DFT results

gallium arsenide GaAs (F$\bar{4}$3m), Sb on As's site at the Ga core of the perfect 60° dislocation, Burgers vector 1/2⟨110⟩, line along ⟨110⟩, glide plane (111), core structure: glide set, with a 5/7 ring and a single period, one defect per 16.0 Å of line by r²SCAN -> distance between antimony and its closest atom in the bulk, charge 0 2.59 Å, Löwdin atomic charge on Sb in the bulk (q = 0) 0.22 e, relaxation volume in the bulk, charge state 0 11.3 Å^3